Calculated properties

Pd3Zn (P-6m2), on the lattice of Cu3Zn; DFT (r2SCAN); basal-plane ρλ: 5.544 10⁻¹⁶ Ω m²; ρ_0 × λ (∥ c): 12.73 10⁻¹⁶ Ω m²
Pt2Ag intermetallic (P-3m1); DFT-PBEsol; basal-plane ρλ: 5.284 10⁻¹⁶ Ω m²; ρ_0 × λ (∥ c): 8.952 10⁻¹⁶ Ω m²
fcc platinum, +2.25% biaxial strain in the (111) plane; LDA (VWN); basal-plane ρλ: 4.021 10⁻¹⁶ Ω m²; ρ_0 × λ (∥ c): 3.114 10⁻¹⁶ Ω m²
LuPtP (lutetium platinum phosphide) (P-6m2); DFT-PBEsol; basal-plane ρλ: 18.04 10⁻¹⁶ Ω m²; ρ_0 × λ (∥ c): 12.41 10⁻¹⁶ Ω m²
PdCu (R-3m); DFT (LDA); basal-plane ρλ: 7.124 10⁻¹⁶ Ω m²; ρ_0 × λ (∥ c): 12.49 10⁻¹⁶ Ω m²
Zr2TiGa intermetallic (P4/mmm); DFT (r2SCAN); basal-plane ρλ: 12.35 10⁻¹⁶ Ω m²; ρ_0 × λ (∥ c): 12.36 10⁻¹⁶ Ω m²
ScTiN (scandium titanium nitride) (P3m1), on the lattice of ScZrN; DFT-PBEsol; basal-plane ρλ: 15.66 10⁻¹⁶ Ω m²; ρ_0 × λ (∥ c): 18.90 10⁻¹⁶ Ω m²
Sr2Cu3Ge (strontium copper germanide) (R-3m); DFT-PBEsol; basal-plane ρλ: 16.48 10⁻¹⁶ Ω m²; ρ_0 × λ (∥ c): 10.18 10⁻¹⁶ Ω m²; Poisson's ratio (Hill): 0.304; polycrystalline longitudinal elastic wave velocity v_l: 3.950 km s⁻¹; isotropic aggregate V_S: 2.095 km s⁻¹; elastic Debye temperature θ_D: 260.9 K
SrPtP (strontium platinum phosphide) (P-6m2); DFT (r2SCAN); basal-plane ρλ: 11.02 10⁻¹⁶ Ω m²; ρ_0 × λ (∥ c): 81.38 10⁻¹⁶ Ω m²
LaRuRhAs2 (lanthanum ruthenium rhodium arsenide) (I-4m2); DFT-PBEsol; basal-plane ρλ: 18.91 10⁻¹⁶ Ω m²; ρ_0 × λ (∥ c): 16.08 10⁻¹⁶ Ω m²; Poisson's ratio (Hill): 0.310; polycrystalline longitudinal elastic wave velocity v_l: 4.503 km s⁻¹; isotropic aggregate V_S: 2.364 km s⁻¹; elastic Debye temperature θ_D: 297.3 K
Ta2AlC (tantalum aluminum carbide) (R3m), on the lattice of V2AlC; DFT-PBEsol; basal-plane ρλ: 9.152 10⁻¹⁶ Ω m²; ρ_0 × λ (∥ c): 44.16 10⁻¹⁶ Ω m²
Mo2CuAl intermetallic (I4/mmm); DFT-PBEsol; basal-plane ρλ: 7.281 10⁻¹⁶ Ω m²; ρ_0 × λ (∥ c): 14.32 10⁻¹⁶ Ω m²